aqueous half-reaction [Ti(OH)(H2O)5]³⁺ + e⁻ ⇌ [Ti(OH)(H2O)5]²⁺ | ωB97M-V/C-PCM//B3LYP-D4 with no outer waters and a literature proton hydration energy (remark: the same calculation in ωB97M-V/SMD missed its lab check) | standard reduction potential E° versus the standard hydrogen electrode: 1.96 V
the aqueous half-reaction [Sn(C6H4O2)(OH)2(H2O)2] + 2 H⁺ + 2 e⁻ ⇌ [Sn(C6H4O2)(H2O)2] + 2 H2O, ligand, in any protonation state: catecholate | r2SCAN-D4/SMD//B3LYP-D4 with no outer waters (remark: the same calculation in ωB97M-V/SMD missed its lab check; the method's mean absolute error on like measurements is 0.26 V) | standard reduction potential E° versus the standard hydrogen electrode: 0.22 V
aqueous half-reaction [Ce(H2PO4)(H2O)8]³⁺ + e⁻ ⇌ [Ce(H2PO4)(H2O)7]²⁺ + H2O, ligand, in any protonation state: phosphate | r2SCAN-D4/SMD//B3LYP-D4 with no outer waters and a literature proton hydration energy (remark: the same calculation in ωB97M-V/SMD missed its lab check; the method's mean absolute error on like measurements is 0.26 V; Ce's f orbital was held fixed, which can move it by several kJ/mol) | standard reduction potential E° versus the standard hydrogen electrode: 1.36 V
the aqueous half-reaction [Ir(OH)2(H2O)4]²⁺ + e⁻ ⇌ [Ir(OH)2(H2O)4]⁺ | ωB97M-V/SMD//B3LYP-D4 with no outer waters and a literature proton hydration energy (remark: this method missed its lab check; the method's mean absolute error on like measurements is 0.49 V) | standard reduction potential E° versus the standard hydrogen electrode: 1.32 V
electrochemical reduction of [SbF(OH)$_5$]⁻(aq) to [SbF(OH)$_3$]⁻(aq) + 2 H$_2$O by 2 e⁻ and 2 H⁺ | PBE0-D3(BJ)/SMD//B3LYP-D4 with 12 explicit outer waters (remark: the method's mean absolute error on like measurements is 0.19 V) | standard reduction potential E° versus the standard hydrogen electrode: 0.53 V
aqueous half-reaction [VO(OH)(H2O)4]²⁺ + H⁺ + e⁻ ⇌ [VO(H2O)5]²⁺ | ωB97M-V/SMD//B3LYP-D4 with no outer waters (remark: this method missed its lab check; the method's mean absolute error on like measurements is 0.49 V) | standard reduction potential E° versus the standard hydrogen electrode: 1.84 V
aqueous half-reaction [Cu(C2H3N3)2(H2O)3]²⁺ + e⁻ ⇌ [Cu(C2H3N3)2]⁺ + 3 H2O, ligand, in any protonation state: 1,2,4-triazole | r2SCAN-D4/SMD//B3LYP-D4 with no outer waters and a literature proton hydration energy (remark: the same calculation in ωB97M-V/SMD missed its lab check; the method's mean absolute error on like measurements is 0.26 V) | standard reduction potential E° versus the standard hydrogen electrode: 0.60 V
half-reaction [WO(OH)₂(H₂O)₃]⁺(aq) + H⁺(aq) + e⁻ → [W(OH)₃(H₂O)₃]⁺(aq) | PBE0-D3(BJ)/SMD//B3LYP-D4 with no outer waters (remark: the same calculation in ωB97M-V/SMD missed its lab check; the method's mean absolute error on like measurements is 0.38 V) | standard reduction potential E° versus the standard hydrogen electrode: -0.67 V
aqueous half-reaction [MoO3Cl]⁻ + 2 H2O + H⁺ + e⁻ ⇌ [MoOCl(OH)3(H2O)]⁻ | PBE0-D3(BJ)/SMD//B3LYP-D4 with 12 explicit outer waters (remark: the method's mean absolute error on like measurements is 0.19 V) | standard reduction potential E° versus the standard hydrogen electrode: 0.09 V
aqueous half-reaction [RuOF4(HF)] + 2 e⁻ ⇌ [RuF5(OH)]²⁻ | LC-ωPBE-D3(BJ)/SMD//B3LYP-D4 with no outer waters and a literature proton hydration energy (remark: the same calculation in ωB97M-V/SMD missed its lab check; the method's mean absolute error on like measurements is 0.44 V) | standard reduction potential E° versus the standard hydrogen electrode: 2.25 V
aqueous half-reaction [CuF3(H2O)3]⁻ + e⁻ ⇌ [CuF3]²⁻ + 3 H2O | r2SCAN-D4/SMD//B3LYP-D4 with 12 explicit outer waters (remark: the method's mean absolute error on like measurements is 0.30 V; a species may have a lower form) | standard reduction potential E° versus the standard hydrogen electrode: -0.31 V
aqueous half-reaction [Cu(CH3S)(H2O)4]⁺ + e⁻ ⇌ [Cu(CH3S)(H2O)2] + 2 H2O, ligand, in any protonation state: methanethiolate | ωB97M-V/SMD//B3LYP-D4 with 12 explicit outer waters (remark: the method's mean absolute error on like measurements is 0.19 V; a structure keeps a stray imaginary mode) | standard reduction potential E° versus the standard hydrogen electrode: 0.28 V
aqueous half-reaction [PtCl(OH)3(H2O)2] + 2 H⁺ + 2 e⁻ ⇌ [PtCl(OH)(H2O)2] + 2 H2O | ωB97M-V/SMD//B3LYP-D4 with 12 explicit outer waters plus a DLPNO-CCSD(T) correction found without them (remark: the method's mean absolute error on like measurements is 0.09 V) | standard reduction potential E° versus the standard hydrogen electrode: 0.92 V
aqueous half-reaction [NiCl3(H2O)3] + e⁻ ⇌ [NiCl3(H2O)3]⁻ | r2SCAN-D4/SMD//B3LYP-D4 with 12 explicit outer waters (remark: the method's mean absolute error on like measurements is 0.30 V; spin-contaminated) | standard reduction potential E° versus the standard hydrogen electrode: 1.72 V
reduction half-reaction [Ir(OH)$_3$(H$_2$O)$_3$]⁺ + e⁻ → [Ir(OH)$_3$(H$_2$O)$_3$] in water | PBE0-D3(BJ)/SMD//B3LYP-D4 with no outer waters and a literature proton hydration energy (remark: the same calculation in ωB97M-V/SMD missed its lab check; the method's mean absolute error on like measurements is 0.38 V) | standard reduction potential E° versus the standard hydrogen electrode: 0.41 V
aqueous half-reaction [CuO(H2O)4]⁺ + e⁻ ⇌ [Cu(OH)2(H2O)3] | ωB97M-V/SMD//B3LYP-D4 with no outer waters and a literature proton hydration energy (remark: this method missed its lab check; the method's mean absolute error on like measurements is 0.49 V) | standard reduction potential E° versus the standard hydrogen electrode: 1.98 V
the aqueous half-reaction [MoOCl2(H2O)3] + e⁻ ⇌ [MoCl2(OH)2(H2O)2]⁻ | PBE0-D3(BJ)/SMD//B3LYP-D4 with 12 explicit outer waters (remark: the method's mean absolute error on like measurements is 0.19 V) | standard reduction potential E° versus the standard hydrogen electrode: -0.15 V
the aqueous half-reaction [Fe(H2O)6]³⁺ + e⁻ ⇌ [Fe(H2O)6]²⁺ | r2SCAN-D4/SMD//B3LYP-D4 with no outer waters and a literature proton hydration energy (remark: the same calculation in ωB97M-V/SMD missed its lab check; the method's mean absolute error on like measurements is 0.26 V) | standard reduction potential E° versus the standard hydrogen electrode: 1.20 V
aqueous half-reaction [Cu(C3H2O4)(H2O)3] + e⁻ ⇌ [Cu(C3H2O4)(H2O)2]⁻ + H2O, ligand, in any protonation state: malonate | LC-ωPBE-D3(BJ)/SMD//B3LYP-D4 with no outer waters and a literature proton hydration energy (remark: the same calculation in ωB97M-V/SMD missed its lab check; the method's mean absolute error on like measurements is 0.44 V) | standard reduction potential E° versus the standard hydrogen electrode: 0.04 V
aqueous half-reaction [Ir(OH)4(H2O)2] + e⁻ ⇌ [Ir(OH)4(H2O)2]⁻ | PBE0-D3(BJ)/SMD//B3LYP-D4 with no outer waters and a literature proton hydration energy (remark: the same calculation in ωB97M-V/SMD missed its lab check; the method's mean absolute error on like measurements is 0.38 V) | standard reduction potential E° versus the standard hydrogen electrode: -0.26 V
aqueous half-reaction [Cu(NO2)(H2O)5]⁺ + e⁻ ⇌ [Cu(NO2)(H2O)3] + 2 H2O, ligand, in any protonation state: nitrite | ωB97M-V/C-PCM//B3LYP-D4 with no outer waters and a literature proton hydration energy (remark: the same calculation in ωB97M-V/SMD missed its lab check) | standard reduction potential E° versus the standard hydrogen electrode: 0.68 V
aqueous half-reaction [RuF4(H2O)2] + e⁻ ⇌ [RuF4(H2O)2]⁻ | ωB97M-V/SMD//B3LYP-D4 with 12 explicit outer waters (remark: the method's mean absolute error on like measurements is 0.19 V) | standard reduction potential E° versus the standard hydrogen electrode: 1.14 V
aqueous half-reaction [CrO3(OH)]⁻ + 2 H2O + 3 H⁺ + 3 e⁻ ⇌ [Cr(OH)4(H2O)2]⁻ | ωB97M-V/C-PCM//B3LYP-D4 with no outer waters (remark: the same calculation in ωB97M-V/SMD missed its lab check) | standard reduction potential E° versus the standard hydrogen electrode: 0.93 V
aqueous half-reaction [MnCl(H2O)5]²⁺ + e⁻ ⇌ [MnCl(H2O)5]⁺ | PBE0-D3(BJ)/SMD//B3LYP-D4 with 12 explicit outer waters (remark: the method's mean absolute error on like measurements is 0.19 V) | standard reduction potential E° versus the standard hydrogen electrode: 1.46 V
aqueous half-reaction [Cu(NH3)4(H2O)2]²⁺ + e⁻ ⇌ [Cu(NH3)4]⁺ + 2 H2O | ωB97M-V/SMD//B3LYP-D4 with no outer waters and a literature proton hydration energy (remark: this method missed its lab check; the method's mean absolute error on like measurements is 0.49 V) | standard reduction potential E° versus the standard hydrogen electrode: 0.18 V
aqueous half-reaction [MoO(OH)(H2O)4]²⁺ + H⁺ + e⁻ ⇌ [MoO(H2O)5]²⁺ | PBE0-D3(BJ)/SMD//B3LYP-D4 with 12 explicit outer waters (remark: the method's mean absolute error on like measurements is 0.19 V; a structure keeps a stray imaginary mode) | standard reduction potential E° versus the standard hydrogen electrode: -0.13 V
aqueous half-reaction [Fe(NO3)(H2O)5]²⁺ + e⁻ ⇌ [Fe(NO3)(H2O)5]⁺, ligand, in any protonation state: nitrate | ωB97M-V/C-PCM//B3LYP-D4 with no outer waters and a literature proton hydration energy (remark: the same calculation in ωB97M-V/SMD missed its lab check) | standard reduction potential E° versus the standard hydrogen electrode: 2.12 V
the aqueous half-reaction [MoO2F3(H2O)]⁻ + H⁺ + e⁻ ⇌ [MoOF3(OH)(H2O)]⁻ | ωB97M-V/SMD//B3LYP-D4 with no outer waters (remark: this method missed its lab check; the method's mean absolute error on like measurements is 0.49 V) | standard reduction potential E° versus the standard hydrogen electrode: 0.35 V
aqueous half-reaction [MoCl4(H2O)2] + e⁻ ⇌ [MoCl4(H2O)2]⁻ | r2SCAN-D4/SMD//B3LYP-D4 with no outer waters and a literature proton hydration energy (remark: the same calculation in ωB97M-V/SMD missed its lab check; the method's mean absolute error on like measurements is 0.26 V) | standard reduction potential E° versus the standard hydrogen electrode: 0.44 V
aqueous half-reaction [VOCl(H2O)4]⁺ + e⁻ ⇌ [VCl(OH)2(H2O)3] | ωB97M-V/C-PCM//B3LYP-D4 with no outer waters and a literature proton hydration energy (remark: the same calculation in ωB97M-V/SMD missed its lab check) | standard reduction potential E° versus the standard hydrogen electrode: 0.63 V
aqueous half-reaction [RuO2(OH)(H2O)2]⁺ + H2O + 2 e⁻ ⇌ [Ru(OH)5(H2O)]⁻ | PBE0-D3(BJ)/SMD//B3LYP-D4 with no outer waters and a literature proton hydration energy (remark: the same calculation in ωB97M-V/SMD missed its lab check; the method's mean absolute error on like measurements is 0.38 V; a closed shell was kept, though an open one is lower) | standard reduction potential E° versus the standard hydrogen electrode: 0.90 V
aqueous half-reaction [CrCl(H2O)5]²⁺ + e⁻ ⇌ [CrCl(H2O)4]⁺ + H2O | ωB97M-V/SMD//B3LYP-D4 with 12 explicit outer waters (remark: the method's mean absolute error on like measurements is 0.19 V) | standard reduction potential E° versus the standard hydrogen electrode: -0.26 V